Calculated properties

crystal	system	functional	remark	result
CO₂ on the (0001) surface of ruthenium precovered with 5.9 oxygen atoms per nm²	1.02 nm² cell	r2SCAN+rVV10//rev-vdW-DF2	the same calculation in rev-vdW-DF2 missed its lab check on clean surfaces; it binds differently on the clean surface	adsorption energy difference from the bare surface (positive if weaker) 0.25 eV
CoI₂* on Co(0001)	-	detailed balance with unit sticking on rev-vdW-DF2	this method missed its lab check on binding energies	log10 k_des(200 °C) in s⁻¹ -27.0; log10 k_des(300 °C) in s⁻¹ -19.3; log10 k_des(400 °C) in s⁻¹ -13.9